{"formula": "orthorhombic CaInBi₄", "sg": "#63", "xc": "r²SCAN+rVV10", "smallest bismuth–bismuth separation d_min [angstrom]": 3.08, "dNN(In–Bi) [angstrom]": 3.31, "dNN(Ca–In) [angstrom]": 3.33}
{"formula": "monoclinic Li₂CuH₃", "sg": "#15", "xc": "DFT (r2SCAN)", "mean Bader effective charge QB of Li [e]": 0.88, "mean Bader effective charge QB of Cu [e]": 0.02, "mean Bader effective charge QB of H [e]": -0.60}
{"formula": "triclinic C₃₀H₁₈O₆", "sg": "#2", "xc": "r²SCAN+rVV10 shifted to the HSE06 gap", "static refractive index n(0)": 1.88, "ε∞": 3.55, "RI at 589 nm": 1.99, "optical anisotropy Δn in the long-wavelength limit": 0.321, "birefringence at a wavelength of 589 nm": 0.450, "V-number": 7.9}
{"formula": "trigonal TmInSnCl₆", "sg": "#149", "xc": "hybrid DFT (HSE06)", "remark": "4f levels left out", "theoretical Eg^dir [eV]": 4.08, "theoretical Eg^SOC [eV]": 3.92, "theoretical minimum direct band gap with spin-orbit coupling [eV]": 4.03}